{"compound": "Fm-3m HgF2(110) with a Pnma YScO3(100) overlayer", "method": "r²SCAN+rVV10", "separation work [J/m2]": 1.97, "minimum distance across the interface d_min [Å]": 2.02, "interface dipole Δ [eV]": 0.525}
{"compound": "Rh(001) on SrO-ended SrTiO3(001) (cubic perovskite structure)", "method": "r²SCAN+rVV10", "remark": "this method failed a lab check: a work of adhesion's change between two substrates", "ideal work of separation (W_sep) [J/m2]": 1.22, "effective work of adhesion min(W_sep, 2γ_metal) [J/m2]": 1.22, "contact angle (CA) [deg]": 127}
{"compound": "VS2 in bilayer form", "method": "r²SCAN+rVV10", "remark": "this method failed a lab check: work of separation", "interfacial work of separation [J/m2]": 0.323}
{"compound": "F-43m GaAs(110) on P42/mnm GeO2(110)", "method": "r²SCAN+rVV10", "separation work [J/m2]": 0.638, "minimum distance across the interface d_min [Å]": 1.93, "interface dipole Δ [eV]": -1.56}
{"compound": "Pnnm InS(101) with a Fm-3m NaBr(110) overlayer", "method": "r²SCAN+rVV10", "separation work [J/m2]": 0.374, "minimum distance across the interface d_min [Å]": 2.81, "interface dipole Δ [eV]": -0.670}
{"compound": "P4_2/mnm TiO2(100) with a Pm-3m FeRh(100) overlayer", "method": "r²SCAN+rVV10", "remark": "this method failed a lab check: work of separation", "separation work [J/m2]": 1.46}
{"compound": "Pm-3m NiAl(110) with a Pnma TiSi(001) overlayer", "method": "r²SCAN+rVV10", "separation work [J/m2]": 2.83, "minimum distance across the interface d_min [Å]": 2.25, "work function of TiSi minus that of NiAl [eV]": -0.999}
{"compound": "Fm-3m Ir(100) with a Fm-3m Rh(100) overlayer, fit 3", "method": "r²SCAN+rVV10", "separation work [J/m2]": 6.70, "minimum distance across the interface d_min [Å]": 2.70, "work function of Rh minus that of Ir [eV]": -0.543}
{"compound": "P6_3/mmc Ta3AlC2(0001) with a Fm-3m Al(111) overlayer", "method": "r²SCAN+rVV10", "separation work [J/m2]": 4.06, "minimum distance across the interface d_min [Å]": 2.68, "work function of Al minus that of Ta3AlC2 [eV]": -0.993}
{"compound": "Aea2 Si2CN4(100) with a P6_3/mmc Mg(0001) overlayer", "method": "r²SCAN+rVV10", "remark": "this method failed a lab check: work of separation", "separation work [J/m2]": 1.18}
{"compound": "Fm-3m GeTe(100) with a P-4m2 AlInAs2(100) [zincblende (110)] overlayer, fit 4", "method": "r²SCAN+rVV10", "separation work [J/m2]": 0.489, "minimum distance across the interface d_min [Å]": 2.55, "interface dipole Δ [eV]": 0.343}
{"compound": "I4/mmm Bi2O2Se(103) on F-43m VFeSb(110)", "method": "r²SCAN+rVV10", "separation work [J/m2]": 1.84, "minimum distance across the interface d_min [Å]": 1.77, "interface dipole Δ [eV]": 0.323}